formula, case, functional, remark, result
"RuO2/o-Hf0.5Zr0.5O2/RuO2 stack in short circuit ((001)-oriented Pca2_1 film, O-terminated (100) electrodes)", "8 cation planes thick, ordered alloy, rutile RuO2 strained to fit the film, abrupt single-domain model, polarization counted from cubic fluorite, with 1/2 O removed and 1/2 F added for each outermost cation at its top interface, polarized away from the top interface", PBEsol with a finer k-mesh on r2SCAN+rVV10 geometries, not checked against measurements; an energy is sensitive to spin; the reference film became distorted at an interface; includes any change in the interface's reconstruction, "energy change from the stoichiometric interface (relative to O2 and F2 at 0 K, uncorrected) -1.57 eV per O replaced"
reaction Rh(C2H4)2(acac)(g) + 1/2 CH3OH(g) → Rh(s) + Hacac(g) + 2 C2H4(g) + 1/2 HCHO(g), "Hacac: acetylacetone (enol), acac: acetylacetonate", r2SCAN+rVV10//rev-vdW-DF2, "this method missed its lab check, putting depositions too far uphill", electronic reaction energy 0.78 eV; reaction free energy with each gas at 1 bar (200 °C) -0.92 eV; reaction free energy with each gas at 1 bar (300 °C) -1.24 eV; reaction free energy with each gas at 1 bar (400 °C) -1.55 eV